- AlRuCoNb₂ in C2/c, #15: DFT-r2SCAN average distance between Co and its 10 nearest neighbours 2.630 Å, average distance between Ru and its 10 nearest neighbours 2.654 Å